First-principles data

1. tetragonal GaCoMg in #107: SevenNet-0 (machine-learned potential) (remark: doubtful: it relaxed to a cell whose proportions differ from the given one's by over 8%) V/N 15 Å3/atom
2. GaAlN2 in R-3m: DD-r²SCANH calculated bandgap 4.2 eV
3. trigonal boron monosulfide in #164: r²SCAN+rVV10 mass per unit volume 2.569 g/cm³, ⟨dNN⟩ 1.823 Å, lattice parameter a 3.049 Å, c 6.883 Å, minimum nearest-neighbour distance for B 1.698 Å
4. rhombohedral ordered Ge₀.₈Si₀.₂ in #160: r²SCAN heat of formation 0.0 eV atom⁻¹